Compound  System  Theory  Remark  Result
α-cristobalite SiO$_{2}$(101) slab terminated with Cl at an areal density of 4.9 nm⁻²  etch step (*O)3SiCl + HCl(g) → (*O)2SiCl2 + *OH (HCl breaking the Si-O back bond), supercell cross-section 1.63 nm²  transition-state theory on HSE06-D3(BJ)//r2SCAN+rVV10  r2SCAN+rVV10 missed its lab check on barriers  log10 reaction rate (s⁻¹ per free site, from gas, 1 Torr, 25 °C) -24.4; log10 reaction rate (s⁻¹ per free site, from gas, 1 Torr, 250 °C) -13.1; log10 reaction rate (s⁻¹ per free site, from gas, 1 Torr, 600 °C) -7.0; log10 of the rate constant in s⁻¹ for passage from the adsorbed state through the TS at 25 °C -18.1; log10 of the rate constant in s⁻¹ for passage from the adsorbed state through the TS at 250 °C -5.7
GaAs (111)A (clean, 2x2 reconstruction)  reaction AsH3(g) → AsH2* + H* (dissociative adsorption; AsH2 goes to the Ga atom and H to the As atom) at two bonded surface atoms (bare Ga and bare As), periodic surface cell, 1.66 nm²  transition-state theory on r2SCAN+rVV10  this method missed its lab check on barriers  base-10 logarithm of the per-site rate (s⁻¹, per free site) of barrier crossing from the gas at 1 Torr and 400 °C -2.3; base-10 logarithm of the per-site rate (s⁻¹, per free site) of barrier crossing from the gas at 1 Torr and 550 °C -1.4; base-10 logarithm of the per-site rate (s⁻¹, per free site) of barrier crossing from the gas at 1 Torr and 700 °C -0.7; common logarithm of the rate constant in s⁻¹ for the adsorbed reactant to cross the barrier at 400 °C 4.8; common logarithm of the rate constant in s⁻¹ for the adsorbed reactant to cross the barrier at 550 °C 6.1; common logarithm of the rate constant in s⁻¹ for the adsorbed reactant to cross the barrier at 700 °C 7.1
clean (2×2)-reconstructed InN(0001) with indium adatoms  reaction GeH4(g) → GeH3* + H* (dissociative adsorption; GeH3 goes to the In rest atom and H to the In adatom) at an adatom and the nearest rest atom (bare In and bare In), periodic surface cell, 1.30 nm²  transition-state theory on rev-vdW-DF2//r2SCAN+rVV10  r2SCAN+rVV10 missed its lab check on barriers; its electronic state is in doubt; the path was followed in a higher electronic state  base-10 logarithm of the per-site rate (s⁻¹, per free site) of barrier crossing from the gas at 1 Torr and 400 °C 2.1; base-10 logarithm of the per-site rate (s⁻¹, per free site) of barrier crossing from the gas at 1 Torr and 550 °C 2.4; base-10 logarithm of the per-site rate (s⁻¹, per free site) of barrier crossing from the gas at 1 Torr and 700 °C 2.7
fluorinated wurtzite ZnO(10-10), with 11.9 F per nm²  ligand transfer F* + CF3COOH → CF3COO* + HF, which hands CF3COO to a top Zn atom (originally bonded to 4 F and 1 O), 1.34 nm² cell  transition-state theory on ωB97M-V//r2SCAN+rVV10  r2SCAN+rVV10 missed its lab check on barriers; a lower path may exist; the barrier may be largely the molecule's release from another site; the products lie above the transition state; the saddle may be that of another motion; the surface is metastable, as it has a lower form  log10 of the rate per empty site in s⁻¹ for gas-phase reactant at 1 Torr crossing the barrier at 150 °C 2.9; log10 of the rate per empty site in s⁻¹ for gas-phase reactant at 1 Torr crossing the barrier at 250 °C 2.3; log10 of the rate per empty site in s⁻¹ for gas-phase reactant at 1 Torr crossing the barrier at 350 °C 1.9; lg(k/s⁻¹) at 150 °C, reactant already adsorbed 4.9; lg(k/s⁻¹) at 250 °C, reactant already adsorbed 6.4; lg(k/s⁻¹) at 350 °C, reactant already adsorbed 7.4
adsorbate-free α-Al$_{2}$O$_{3}$(0001)  etch step CH3Cl(g) → CH3 (on 1 O) + Cl (on 1 Al), with the surface's O-Al and O-Al formed (CH3Cl breaking its C-Cl bond), 1.37 nm^2 surface supercell  transition-state theory on RPBE//r2SCAN+rVV10  not checked against measurements  log10 of the rate per empty site in s⁻¹ for gas-phase reactant at 1 Torr crossing the barrier at 250 °C -8.2; log10 of the rate per empty site in s⁻¹ for gas-phase reactant at 1 Torr crossing the barrier at 600 °C -4.2; lg(k/s⁻¹) at 25 °C, reactant already adsorbed -9.1; lg(k/s⁻¹) at 250 °C, reactant already adsorbed -0.1; lg(k/s⁻¹) at 600 °C, reactant already adsorbed 4.7
otherwise H-covered 4H-SiC(11-20)  reaction CH3Cl(g) → CH3* + Cl* (dissociative adsorption; CH3 goes to the C atom and Cl to the Si atom) at two bonded surface atoms (bare Si and bare C), 1.07 nm² cell  transition-state theory on r2SCAN+rVV10  this method missed its lab check on barriers  log10 reaction rate (s⁻¹ per free site, from the gas, 1 Torr, 1100 °C) 3.2; log10 reaction rate (s⁻¹ per free site, from the gas, 1 Torr, 1350 °C) 3.4; log10 reaction rate (s⁻¹ per free site, from the gas, 1 Torr, 1600 °C) 3.5; lg(k/s⁻¹) for passage over the barrier from the adsorbed state at 1100 °C 11.2; lg(k/s⁻¹) for passage over the barrier from the adsorbed state at 1350 °C 11.6; lg(k/s⁻¹) for passage over the barrier from the adsorbed state at 1600 °C 11.9
amorphous Si2N2O with 1.7 NH2, 3.4 OH and 3.4 NH per nm²  etch step (*N)(*O)2SiF + H2O(g) → (*N)(*O)SiF(OH) + *OH (H2O breaking the Si-O back bond), at the Si that starts bonded to F at 1.59, O at 1.62, O at 1.62 and N at 1.70 Å, whose 1.62 Å bond breaks, 1.18 nm² cell  transition-state theory on r2SCAN+rVV10  this method missed its lab check on barriers; its edge-sharing tetrahedra may be unusually reactive; one patch of a glass that a learned potential made; one site of one small amorphous model; the surface is metastable, as it has a lower form  log10 reaction rate (s⁻¹ per free site, from gas, 1 Torr, 250 °C) -4.6; log10 reaction rate (s⁻¹ per free site, from gas, 1 Torr, 600 °C) -1.8; log10 of the rate constant in s⁻¹ for passage from the adsorbed state through the TS at 25 °C -11.8; log10 of the rate constant in s⁻¹ for passage from the adsorbed state through the TS at 250 °C -1.3; log10 of the rate constant in s⁻¹ for passage from the adsorbed state through the TS at 600 °C 4.3
2D MoS$_{2}$ monolayer with one top S in 16 removed  etch step CH3F(g) → CH3 (near the surface, with no covalent bond to it) + F (on 2 Mo) (CH3F breaking its C-F bond), supercell cross-section 1.40 nm²  transition-state theory on r2SCAN+rVV10  not checked against measurements  log10 reaction rate (s⁻¹ per free site, from gas, 1 Torr, 25 °C) -8.6; log10 reaction rate (s⁻¹ per free site, from gas, 1 Torr, 250 °C) -3.5; log10 reaction rate (s⁻¹ per free site, from gas, 1 Torr, 600 °C) -0.5; log10 of the rate constant in s⁻¹ for passage from the adsorbed state through the TS at 25 °C -3.3; log10 of the rate constant in s⁻¹ for passage from the adsorbed state through the TS at 250 °C 3.1; log10 of the rate constant in s⁻¹ for passage from the adsorbed state through the TS at 600 °C 6.6
a-Si$_{3}$N$_{4}$ slab carrying 4.3 F and 4.3 NH per nm² of surface  etch step (*N)2(*NH)SiF + H2O(g) → (*N)2SiF(OH)···*NH2 (H2O adding across the Si-N back bond (to *NH)), the Si of the starting SiFN₃ unit, with bonds of 1.59 Å to F and 1.69, 1.80, 1.84 Å to N, 1.16 nm² cell  transition-state theory on r2SCAN+rVV10  this method missed its lab check on barriers; its edge-sharing tetrahedra may be unusually reactive; one patch of a glass that a learned potential made; one site of one small amorphous model; the surface is metastable, as it has a lower form  log10 reaction rate (s⁻¹ per free site, from gas, 1 Torr, 25 °C) -19.8; log10 reaction rate (s⁻¹ per free site, from gas, 1 Torr, 250 °C) -10.6; log10 reaction rate (s⁻¹ per free site, from gas, 1 Torr, 600 °C) -5.6; log10 of the rate constant in s⁻¹ for passage from the adsorbed state through the TS at 25 °C -19.0; log10 of the rate constant in s⁻¹ for passage from the adsorbed state through the TS at 250 °C -5.7; log10 of the rate constant in s⁻¹ for passage from the adsorbed state through the TS at 600 °C 1.4
clean InSb(110)  reaction H2O(g) → OH* + H* (dissociative adsorption; OH goes to the In atom and H to the Sb atom) at two bonded surface atoms (bare In and bare Sb), 1.80 nm² cell  transition-state theory on ωB97M-V//r2SCAN+rVV10  r2SCAN+rVV10 missed its lab check on barriers  base-10 logarithm of the per-site rate (s⁻¹, per free site) of barrier crossing from the gas at 1 Torr and 300 °C -5.8; base-10 logarithm of the per-site rate (s⁻¹, per free site) of barrier crossing from the gas at 1 Torr and 400 °C -4.5; base-10 logarithm of the per-site rate (s⁻¹, per free site) of barrier crossing from the gas at 1 Torr and 500 °C -3.5; common logarithm of the rate constant in s⁻¹ for the adsorbed reactant to cross the barrier at 300 °C -1.8; common logarithm of the rate constant in s⁻¹ for the adsorbed reactant to cross the barrier at 400 °C 0.4; common logarithm of the rate constant in s⁻¹ for the adsorbed reactant to cross the barrier at 500 °C 2.0
NH$_{2}$/H-terminated GaN(10$\bar{1}$0), with one NH$_{2}$ per surface Ga and one H per surface N  reaction NH2* + N2H4 → NHNH2* + NH3 (surface group's replacement), periodic surface cell, 0.99 nm²  transition-state theory on ωB97M-V//r2SCAN+rVV10  not checked against measurements; a lower path may exist  base-10 logarithm of the per-site rate (s⁻¹, per free site) of barrier crossing from the gas at 1 Torr and 100 °C -17.3; base-10 logarithm of the per-site rate (s⁻¹, per free site) of barrier crossing from the gas at 1 Torr and 200 °C -13.5; base-10 logarithm of the per-site rate (s⁻¹, per free site) of barrier crossing from the gas at 1 Torr and 300 °C -10.9; base-10 logarithm of the per-site rate (s⁻¹, per free site) of barrier crossing from the gas at 1 Torr and 400 °C -9.1; common logarithm of the rate constant in s⁻¹ for the adsorbed reactant to cross the barrier at 100 °C -12.3; common logarithm of the rate constant in s⁻¹ for the adsorbed reactant to cross the barrier at 200 °C -7.1
clean Pd(111)  reaction NH3 → NH2* + H* (dissociative adsorption), periodic surface cell, 1.05 nm²  transition-state theory on RPBE//r2SCAN+rVV10  r2SCAN+rVV10 missed its lab check on barriers; its electronic state is in doubt  base-10 logarithm of the per-site rate (s⁻¹, per free site) of barrier crossing from the gas at 1 Torr and 200 °C -8.0; base-10 logarithm of the per-site rate (s⁻¹, per free site) of barrier crossing from the gas at 1 Torr and 300 °C -6.1; base-10 logarithm of the per-site rate (s⁻¹, per free site) of barrier crossing from the gas at 1 Torr and 400 °C -4.7; common logarithm of the rate constant in s⁻¹ for the adsorbed reactant to cross the barrier at 100 °C -5.7; common logarithm of the rate constant in s⁻¹ for the adsorbed reactant to cross the barrier at 200 °C -1.8; common logarithm of the rate constant in s⁻¹ for the adsorbed reactant to cross the barrier at 300 °C 0.8